Simulation summary

GaAl4S8 [F-43m] / r2SCAN+rVV10 / magnetic moment per atom 0.00 μ_B/atom
LaLuSi2B2O10 [Pc] / HSE06 / magnetic moment per atom 0.00 μ_B/atom